| Crystal | Theory | Remark | Energy of the helper-mediated transition state (TS) on nitride [eV] | Fraction of the nitride etch rate due to the additive | Additive-assisted transition-state energy on oxide [eV] | log10 of the nitride etching rate in nm min⁻¹ | log₁₀(selectivity for nitride) |
|---|---|---|---|---|---|---|---|
| HF with trifluoroacetic acid, 160 °C, 10000 Pa | PBE-D3 | the pressure is the additive's, beside 1,000 Pa of HF | -0.64 | 0.99 | 0.03 | 1.89 | 7.00 |